First-principles data

DFT (r2SCAN) gives a (101) slab of Ti2Si [I4/mcm] a surface energy γ of 2.26 J m-2.

hybrid DFT (HSE06) predicts that Mn2HSBr [I4mm] has a theoretical band gap of 1.98 eV.

DFT (r2SCAN) predicts that (NO2)2Zr4(NO3)(PO4)2F11 [P1] has a magnetic moment of 0.00 μB/atom.

DFT (r2SCAN) predicts that a (10-1) slab of Ca2ScSbO6 [P2_1/c] has a surface energy γ of 1.47 J m-2.

DFT (r2SCAN) predicts that LaGaAl [I4_1md] has an E_f of -0.68 eV atom⁻¹.

r2SCAN+U predicts that K2BaFe6O11 [P4bm] has a noncollinear (NCL) energy gain ΔE vs. the lowest collinear (CL) state of 14.8 meV per magnetic atom, an energy gain of noncollinear order at fixed geometry of 16.8 meV per magnetic atom, an energy lowering from the most stable planar or collinear to a non-coplanar spin structure of 0.0 meV per magnetic atom, an energy lowering from the trial's own spin structure to the most stable one found, whether collinear or non-collinear of 14.8 meV per magnetic atom, an angle between the nearest non-collinear spins of 140 ° and a m_net per magnetic atom (spins free to rotate) of 0.00 μ_B.

the RPA on formation and cohesion (on r2SCAN's orbitals) gives SO2F2 [Fmm2] a random-phase-approximation (RPA) formation energy of -1.54 eV atom⁻¹ and a RPA cohesive energy of 3.36 eV atom⁻¹.

r2SCAN+rVV10 gives MnZn2Ga2P4 [Pbcm] a volume per atom of 19.0 Å³/atom.

DFT (r2SCAN) gives NaTa2Se [P4/nmm] (spin polarisation off) an E_f of -0.43 eV atom⁻¹.

r2SCAN+U predicts that NiCrRhO4 [Imma] has a theoretical band gap of 1.38 eV.

r2SCAN+rVV10 predicts that Cu3Ga2P4 [P-42m] has a magnetic moment of 0.00 μB/atom.

DFT (r2SCAN) predicts that FeRuO4 [P2_12_12] has a bulk elastic modulus of 203 GPa.